First-principles data

## α-quartz SiO2(10-10) with a vicinal silanol density of 7.6 nm⁻², band of the umbrella of CH3 bonded to Si (3 modes per cell) at the reacting site after the step O-H* + SiMe3(NMe2) → O-SiMe3* + HNMe2, cell area 1.3 nm²
GGA-PBEsol results
remark: such values missed their lab check in r2SCAN+rVV10; the product may have lower forms
harmonic wavenumber (intensity-weighted mean): 1213 cm-1